{"formula": "otherwise H-covered Ge(110)", "case": "band of the symmetric Ge-H stretch of GeH3 bonded to Ge (one mode per cell) at the reacting site after the step GeH4(g) → GeH3* + H* (at two bonded surface atoms (bare Ge and bare Ge)), 1.4 nm² cell", "xc": "PBEsol", "remark": "the product may have lower forms", "ω_harm [cm⁻¹]": 2047}